Simulation summary

the transition state of the gas-phase protolysis Al(N(CH3)2)3 + N2H4 → Al(N(CH3)2)2(NH2NH) + HN(CH3)2, singlet path by ωB97X-D3(BJ) => length of the breaking Al–N bond 1.94 Å, Mayer bond index of the breaking Al···N bond 0.71, length of the breaking H–N bond 1.28 Å, Mayer bond index of the breaking H···N bond 0.45, Al-N distance (forming bond) 1.97 Å, Mayer bond order (MBO) of the Al–N bond being formed 0.74